Simulation summary

amorphous Ta20Te80 oxide by r2SCAN+rVV10 (remark: a learned potential made the glass) → mean Born charge (O) -2.34 e, mean Born charge (Ta) 6.74 e, mean Born charge (Te) 4.43 e
Se0.74Ge0.11Te0.09As0.06 glass by r2SCAN with HSE06's shift (remark: a learned potential made the glass) → refractive index at 1550 nm 2.752
Ge0.49Te0.29Se0.14Si0.08 glass by r2SCAN+rVV10 (remark: a learned potential made the glass) → harmonic heat capacity (500 K) 0.284 J/(g K), harmonic heat capacity (600 K) 0.286 J/(g K)
SiCNH glass (atomic ratio Si:C:N:H = 45:22:11:22, density 2.372 g/cm³) by r2SCAN+rVV10 (remark: a learned potential made the glass) → harmonic heat capacity (500 K) 1.09 J/(g K), harmonic heat capacity (600 K) 1.17 J/(g K)
amorphous Mo52Ta26Ti22 by r2SCAN (remark: a learned potential made the glass; some cells are partly ordered) → harmonic heat capacity (100 K) 0.152 J/(g K), harmonic heat capacity (150 K) 0.188 J/(g K), harmonic heat capacity (200 K) 0.206 J/(g K), harmonic heat capacity (250 K) 0.214 J/(g K), harmonic heat capacity (300 K) 0.220 J/(g K), harmonic heat capacity (400 K) 0.225 J/(g K)
Hf0.82Al0.18Ox glass by r2SCAN+rVV10 (remark: a learned potential made the glass; this method failed its lab check; its conductivities tend to be low) → Allen-Feldman thermal conductivity at 300 K 0.865 W/(m K), thermal diffusivity at 300 K 0.338 mm²/s
Te0.43Ge0.3Se0.27 glass by r2SCAN+rVV10 (remark: a learned potential made the glass) → harmonic heat capacity (500 K) 0.251 J/(g K), harmonic heat capacity (600 K) 0.252 J/(g K)
Se0.75Sb0.15Te0.1 glass by r2SCAN+rVV10 (remark: a learned potential made the glass) → static dielectric constant 24.1
tin indium zinc oxide glass (In/(Sn+In+Zn) = 0.16, Zn/(Sn+In+Zn) = 0.16) by r2SCAN+rVV10 (remark: a learned potential made the glass; this method failed its lab check; its conductivities tend to be low) → Allen-Feldman thermal conductivity at 300 K 0.808 W/(m K), thermal diffusivity at 300 K 0.325 mm²/s
silicon-boron-carbon glass (40 at.% Si, 46 at.% B and 14 at.% C, density 2.492 g/cm³) by r2SCAN+rVV10 (remark: a learned potential made the glass; this method failed its lab check; its conductivities tend to be low) → Allen-Feldman thermal conductivity at 300 K 0.913 W/(m K), thermal diffusivity at 300 K 0.418 mm²/s
CH glass (atomic ratio C:H = 52:48, density 1.716 g/cm³) by r2SCAN+rVV10 (remark: a learned potential made the glass) → Young's modulus 92.004 GPa, mean coordination 3.442, mean bond length 1.473 Å, formation energy 0.073 eV/atom, pressure 6.841 GPa
Se0.49Ge0.3As0.21 glass by r2SCAN+rVV10 (remark: a learned potential made the glass; its conductivities tend to be high) → Cahill-Pohl minimum thermal conductivity at 300 K 0.33 W/(m K), Cahill-Pohl minimum thermal conductivity at high temperature 0.33 W/(m K), longitudinal speed of sound 2.61 km/s, transverse speed of sound 1.46 km/s
amorphous Zr57Ta27Al16 oxide by r2SCAN+rVV10 (remark: a learned potential made the glass) → harmonic heat capacity (100 K) 0.156 J/(g K), harmonic heat capacity (150 K) 0.244 J/(g K), harmonic heat capacity (200 K) 0.314 J/(g K), harmonic heat capacity (250 K) 0.367 J/(g K), harmonic heat capacity (300 K) 0.406 J/(g K), harmonic heat capacity (400 K) 0.457 J/(g K)
amorphous As34Ga24Se42 by r2SCAN+rVV10 (remark: a learned potential made the glass; this method failed its lab check; its conductivities tend to be low) → Allen-Feldman thermal conductivity (100 K) 0.170 W/(m K), Allen-Feldman thermal conductivity (150 K) 0.185 W/(m K), Allen-Feldman thermal conductivity (200 K) 0.191 W/(m K), Allen-Feldman thermal conductivity (250 K) 0.194 W/(m K), Allen-Feldman thermal conductivity (400 K) 0.198 W/(m K), Allen-Feldman thermal conductivity (500 K) 0.199 W/(m K)
tin indium zinc oxide glass (In/(Sn+In+Zn) = 0.21, Zn/(Sn+In+Zn) = 0.14) by r2SCAN (remark: a learned potential made the glass) → static dielectric constant 14.436
Sn0.56Zn0.38Zr0.06O1.62 glass by r2SCAN+rVV10 (remark: a learned potential made the glass) → mean Born charge (O) -2.11 e, mean Born charge (Sn) 4.06 e, mean Born charge (Zn) 2.22 e, mean Born charge (Zr) 4.98 e
silicon yttrium aluminum oxynitride glass (Si0.55Y0.31Al0.14O1.06N0.476) by a learned potential → density 3.579 g/cm³, number density 77.628 atoms/nm³, mean coordination of the cations 4.806
titanium-oxygen glass (33.3 at.% Ti and 66.7 at.% O), tungsten atom occupying a titanium site, site-averaged by HSE06 (remark: this method failed its lab check; a learned potential made the glass; the carrier often lies away from the defect) → transition level above valence band (0/-1) 3.51 eV, transition level below conduction band (0/-1) 0.73 eV, transition level above valence band (+1/-1) 3.58 eV, transition level below conduction band (+1/-1) 0.66 eV
yttrium-oxygen glass (40 at.% Y and 60 at.% O), interstitial chlorine atom, site-averaged by HSE06 (remark: this method failed its lab check; a learned potential made the glass; the carrier often lies away from the defect) → transition level above valence band (0/-1) 1.04 eV, transition level below conduction band (0/-1) 4.15 eV
tin zinc indium oxide glass (Zn/(Sn+Zn+In) = 0.17, In/(Sn+Zn+In) = 0.16) by r2SCAN+rVV10 (remark: a learned potential made the glass) → density 6.528 g/cm³, Young's modulus 122.639 GPa, mean coordination of the cations 5.650, mean bond length 2.076 Å, formation energy -1.734 eV/atom
Ta0.9Lu0.1Ox glass by r2SCAN+rVV10 (remark: a learned potential made the glass) → density 7.818 g/cm³, Young's modulus 96.890 GPa, mean coordination of the cations 5.856, mean bond length 2.000 Å, formation energy -3.093 eV/atom
aluminum magnesium silicon zirconium oxynitride glass (Al0.3Mg0.28Si0.27Zr0.15O0.628N0.628) by r2SCAN (remark: a learned potential made the glass) → static dielectric constant 11.918
Si0.61Al0.27B0.12O1.8 glass by r2SCAN+rVV10 (remark: a learned potential made the glass; this method failed its lab check; its conductivities tend to be low) → Allen-Feldman thermal conductivity (600 K) 1.07 W/(m K)
Nb0.54Ta0.37Hf0.09O2.46 glass by r2SCAN+rVV10 (remark: a learned potential made the glass) → Cahill-Pohl minimum thermal conductivity at 300 K 0.77 W/(m K), Cahill-Pohl minimum thermal conductivity at high temperature 0.83 W/(m K), longitudinal speed of sound 4.18 km/s, transverse speed of sound 2.33 km/s